We ran PET-OMAD-S (machine-learned potential) on TiTa2Ge3Si3 (space group C2) and found that its formation enthalpy is -0.49 eV atom⁻¹.

We ran DFT (r2SCAN) on monoclinic Sr2SiO4 and found that its formation enthalpy is -3.33 eV atom⁻¹. As measured, Sr2SiO4 (P21/c) has a formation enthalpy of -2329 kJ/mol (monoclinic).